DFT results

Calculations on hexagonal As1 In3 P2 (P6_3mc) with r2SCAN+rVV10 yield a directionally averaged hole effective mass (harmonic mean) of 0.167 m0.

With DFT-LDA, we obtain for MnS (Cmc21) (-0.75% uniaxial strain along [100]) (remark: doubtful) a directionally averaged hole effective mass (harmonic mean) of 1.176 m0.

Calculations on Ta3N5 (Imm2) (-3% biaxial strain in the (001) plane) with GLLB-SC yield a directionally averaged hole effective mass (harmonic mean) of 0.563 m0.

With DFT (PBE), we obtain for tetragonal Cu1 Na1 O1 (I4/mmm) (-4.5% biaxial strain in the (100) plane, other dimensions held) a directionally averaged hole effective mass (harmonic mean) of 3.334 m0, a total energy per atom referenced to zero strain of 23.83 meV atom⁻¹ and an average in-plane stress (tensile positive) of -5.812 GPa.

With LAK, we obtain for beta-tridymite SiO2 (remark: doubtful) a directionally averaged hole effective mass (harmonic mean) of 1.502 m0.

Calculations on monoclinic Ge2 Hf1 O8 Zr1 (C2/m) with DFT (PBE) yield a directionally averaged hole effective mass (harmonic mean) of 1.733 m0.

With DFT (r2SCAN), we obtain for trigonal ordered ZnS0.5Se0.5 (P3m1) (+1.6% biaxial strain in the (0001) plane, other dimensions held) a directionally averaged hole effective mass (harmonic mean) of 0.398 m0, a total energy per atom referenced to zero strain of 5.287 meV atom⁻¹ and an average in-plane stress (tensile positive) of 2.523 GPa.

Calculations on hexagonal LiZnSb (at 1.5 GPa) with PBE+D3 (remark: doubtful: the gap is so narrow that the bands may be inverted) yield a directionally averaged hole effective mass (harmonic mean) of 0.128 m0.

Calculations on a sheet of Ga3 S1 Se2 with DFT (r2SCAN) (remark: doubtful) yield a directionally averaged hole effective mass (harmonic mean) of 3.761 m0.

With DFT (PBEsol), we obtain for monoclinic Ge1 O8 Ti1 Zr2 (Cm) (at 15 GPa) (remark: doubtful) a directionally averaged hole effective mass (harmonic mean) of 4.149 m0.

Calculations on smithsonite (ZnCO3) (+1.6% biaxial strain in the (0001) plane, other dimensions held) with DFT (PBEsol) yield a directionally averaged hole effective mass (harmonic mean) of 1.695 m0, a total energy per atom referenced to zero strain of 5.354 meV atom⁻¹ and an average in-plane stress (tensile positive) of 5.498 GPa.

Calculations on B5P2As2Sb (I-4m2) with PW91 yield a directionally averaged hole effective mass (harmonic mean) of 0.263 m0.